| Compound | Symmetry | System | Functional | Result | measured |
|---|---|---|---|---|---|
| TaN | P-62m | - | GGA-PBE | density of states within about 0.4 eV of the Fermi level 0.112 states/eV per atom | - |
| zincblende cadmium sulphide(110) surface | - | 10.3 Å thick layer | GGA-PBE | ionization energy 5.92 eV | CdS (phase not stated): ionisation energy 6.7 eV (single crystal, (110) face, 1x1 surface) |